Simulation summary

BiLa4As2Te [Cmmm, orthorhombic]; r2SCAN meta-GGA; ρ_calc: 6.626 g/cc; average distance from each atom to its closest neighbor: 3.191 angstrom
W4Ti [I4/m, tetragonal]; r2SCAN meta-GGA; ρ_calc: 16.43 g/cc; average distance from each atom to its closest neighbor: 2.727 angstrom; a-axis length: 7.084 angstrom; unit-cell parameter c: 3.155 angstrom; mean bond length between the W site and its 8 nearest neighbours: 2.735 angstrom
PbY3C [Pm-3m, cubic], +0.8% equibiaxial strain in (110); r2SCAN meta-GGA; ρ_calc: 6.743 g/cc; average distance from each atom to its closest neighbor: 2.662 angstrom; shortest Y nearest-neighbour distance: 2.459 angstrom; first-shell Y bond distance (max.): 2.474 angstrom; out-of-plane strain ε⊥ for the (110) orientation: -0.389 %
Cu3Na3Sb2Se2S6 [P1, triclinic]; DFT (PBEsol); ρ_calc: 3.764 g/cc; average distance from each atom to its closest neighbor: 2.383 angstrom; a-axis length: 6.539 angstrom; b-axis lattice constant: 6.665 angstrom; unit-cell parameter c: 8.648 angstrom; mean bond length between the Sb site and its 4 nearest neighbours: 2.437 angstrom
BiCeO2Te [P2_1/m, monoclinic]; DFT (PBEsol); ρ_calc: 7.700 g/cc; average distance from each atom to its closest neighbor: 2.454 angstrom; a-axis length: 7.076 angstrom; b-axis lattice constant: 4.072 angstrom; unit-cell parameter c: 7.975 angstrom; interaxial angle β in the conventional cell: 107.3 °
Co2N [P-31m, trigonal]; r2SCAN meta-GGA; ρ_calc: 8.223 g/cc; average distance from each atom to its closest neighbor: 1.882 angstrom; a-axis length: 4.675 angstrom; unit-cell parameter c: 4.221 angstrom; closest interatomic contact involving cobalt: 1.882 angstrom; vs experiment: Co2N (Pnnm): density = 7.66 g/cm³ (X-ray density)
HfS2O6 [P-3m1, trigonal]; r²SCAN+D3(BJ); ρ_calc: 4.357 g/cc; average distance from each atom to its closest neighbor: 1.579 angstrom; a-axis length: 5.282 angstrom; mean bond length between the Hf site and its 6 nearest neighbours: 2.039 angstrom
Sn2VSe4Te2 [P3m1]; rev-vdW-DF2; ρ_calc: 6.228 g/cc; average distance from each atom to its closest neighbor: 2.781 angstrom; a-axis length: 3.821 angstrom; unit-cell parameter c: 18.13 angstrom; mean bond length between the Sn site and its 6 nearest neighbours: 2.829 angstrom
Pt6In8Si [R-3]; r2SCAN meta-GGA; ρ_calc: 12.01 g/cc; average distance from each atom to its closest neighbor: 2.651 angstrom; a-axis length: 7.737 angstrom; unit-cell parameter c: 16.94 angstrom; In-site bond distance averaged over the first neighbor shell: 2.986 angstrom
GdBaO6I [P312, trigonal]; DFT (PBEsol); ρ_calc: 5.667 g/cc; average distance from each atom to its closest neighbor: 2.031 angstrom; a-axis length: 5.676 angstrom; unit-cell parameter c: 5.435 angstrom; mean bond length between the Gd site and its 6 nearest neighbours: 2.288 angstrom
Pt3NbSe6Te2 [P3m1, trigonal]; rev-vdW-DF2; ρ_calc: 8.671 g/cc; average distance from each atom to its closest neighbor: 2.603 angstrom; a-axis length: 3.781 angstrom; unit-cell parameter c: 21.76 angstrom; mean bond length between the Nb site and its 6 nearest neighbours: 2.672 angstrom
PtN2 [Pa-3, cubic], -0.8% equibiaxial strain in (001); HSE06 hybrid DFT; ρ_calc: 13.73 g/cc; average distance from each atom to its closest neighbor: 1.625 angstrom; shortest Pt nearest-neighbour distance: 2.050 angstrom; first-shell Pt bond distance (max.): 2.065 angstrom; out-of-plane strain ε⊥ for the (001) orientation: 0.200 %
GaPtW4S8 [F-43m, cubic]; r2SCAN meta-GGA; ρ_calc: 8.185 g/cc; average distance from each atom to its closest neighbor: 2.286 angstrom; a-axis length: 10.07 angstrom; mean bond length between the Pt site and its 4 nearest neighbours: 2.192 angstrom
BaGe2 [P6/mmm, hexagonal]; r2SCAN meta-GGA; ρ_calc: 5.516 g/cc; average distance from each atom to its closest neighbor: 2.913 angstrom; a-axis length: 4.487 angstrom; unit-cell parameter c: 4.879 angstrom; mean bond length between the Ge site and its 3 nearest neighbours: 2.590 angstrom; vs experiment: BaGe2 (orthorhombic BaSi2 type, Pnma): density = 5.14 g/cm³
PbFeBa2O6 [Fm-3m, cubic]; DFT (PBEsol) (remark: not the ground state); ρ_calc: 7.688 g/cc; a-axis length: 8.181 angstrom; mean bond length between the Ba site and its 8 nearest neighbours: 2.897 angstrom
TiAsSe4 [P2/m, monoclinic]; r²SCAN+D3(BJ); ρ_calc: 5.343 g/cc; average distance from each atom to its closest neighbor: 2.558 angstrom; a-axis length: 6.009 angstrom; b-axis lattice constant: 3.503 angstrom; unit-cell parameter c: 6.478 angstrom; interaxial angle β in the conventional cell: 90.93 °